* Sc5Rh6Ga [Immm]: DFT (PBEsol) density of states within about 0.4 eV of the Fermi energy 0.329 states/eV per atom, VRH shear modulus G 68.18 GPa, Young's modulus (Voigt–Reuss–Hill average) 179.4 GPa, VRH Poisson's ratio 0.316, longitudinal wave velocity of the polycrystalline aggregate 5.596 km s⁻¹, transverse elastic wave velocity in the polycrystal 2.904 km s⁻¹
* rhombohedral BaRhZn2(11-20) [R3m, No. 160], slab thickness = 6.5 Å: SG4 (remark: doubtful: it includes the strain energy of another functional's geometry) γ_surf 0.90 J m-2
* orthorhombic CrPt5 [Cmmm, No. 65]: HISS density of states within about 0.2 eV of the Fermi energy 0.405 states/eV per atom, spin polarization near the Fermi level 14.82 %, maximum spin magnetic moment on a single atom 3.430 Bohr magnetons
* monoclinic La2Ni(1 1 0) [C2/m, No. 12], slab thickness = 14.0 Å: r2SCAN meta-GGA γ_surf 0.82 J m-2
* Ti2TaMo3, thin film exposing the (110) face, thickness ≈ 9 Å: HSE06 hybrid DFT calculated band gap 0.00 eV
* rhombohedral ordered Hf0.5Ti0.5C [R3m, No. 160], B on the C site (site 7 of 8), doped with 4.17% boron: r2SCAN+rVV10 density of states within about 0.4 eV of the Fermi energy 0.156 states/eV per atom
* trigonal CaMgGe [P31m, No. 157], neutral Ge vacancy (next to 3 Ca and 6 Mg), 27-atom simulation cell: DFT (PBEsol) (remark: doubtful) net spin magnetic moment per cell 0.209 Bohr magnetons, maximum spin magnetic moment on a single atom 0.009 Bohr magnetons
* monoclinic CsLiCd3O4 [Cm, No. 8], neutral O vacancy (site 3 of 4), 27-atom simulation cell: HISS calculated largest energy gap near the Fermi level 2.340 eV, calculated energy gap between occupied and unoccupied states 2.340 eV
* tetragonal ZrTi2NbN4 [P4mm, No. 99]: DFT (PBEsol) density of states within about 0.4 eV of the Fermi energy 0.421 states/eV per atom
* tetragonal Y5CuIn4(1 1 0) [P4/mmm, No. 123], slab thickness = 4.9 Å: vdW-DF2 electron work function 3.55 eV
* monoclinic Cs2PaF7(0 0 1) [C2/c, No. 15], slab thickness = 10.4 Å: HISS CBM depth below vacuum 2.77 eV
* tetragonal MgWRh2 [P4/mmm, No. 123]: DFT-LDA atomic volume 14.2 A^3/atom
* tetragonal CaLa2Pt2(1 0 0) [P4/mbm, No. 127], slab thickness = 11.9 Å: HSE06 hybrid DFT (remark: doubtful: it includes the strain energy of another functional's geometry) γ_surf 0.93 J m-2
* Ba4Ag2N, (010) film, about 12 Å thick (on the ordered crystal's own axes), with Ca for the outermost Ba: GAM electron work function 2.52 eV
* Na5Cl4Br [C2/m], (110) surface, 11.4 Å film: r2SCAN meta-GGA calculated band gap 5.05 eV
* tetragonal LaAgGa2Al [I-4m2, No. 119]: SevenNet-0 (machine-learned potential) lowest zone-center optical phonon frequency (negative if imaginary) 28.91 cm-1
* RbAgC2 [P4/mmm], (110) surface, 18.9 Å film: HISS calculated band gap 3.89 eV
* ScZr3Sn2 [P-4m2]: r2SCAN+SOC density of states within about 0.4 eV of the Fermi energy 0.806 states/eV per atom
* hexagonal SrAuP [P-6m2, No. 187], Ag on the Sr site (site 1 of 2), 1/12 substitution: PET-OMat-S (machine-learned potential) energy of substitution 3.13 eV
* L12 Pt3Sn [Pm-3m, No. 221], Au on the Sn site, 1/8 substitution: DFT-LDA density of states within about 0.4 eV of the Fermi energy 0.518 states/eV per atom
* tetragonal VRu4Ge3 [I4/mmm, No. 139], neutral antisite vanadium on the Ru sublattice, 32-atom simulation cell: PBEsol+DMFT maximum dynamically screened moment of a d shell in the paramagnetic state 0.606 Bohr magnetons, max. d-shell μ_inst 1.866 Bohr magnetons
* rhombohedral BaSrMgPd(11-20) [R3m, No. 160], slab thickness = 6.9 Å: r2SCAN meta-GGA electron work function 2.69 eV
* monoclinic PtNiSb4 [P2/m, No. 10]: r2SCAN meta-GGA enthalpy of formation -0.35 eV per atom
* rhombohedral Cr2AlC (chromium aluminum carbide) [R3m, No. 160], (11-20) face, slab thickness = 8.4 Å: DFT-LDA magnetic moment 0.40 μB/atom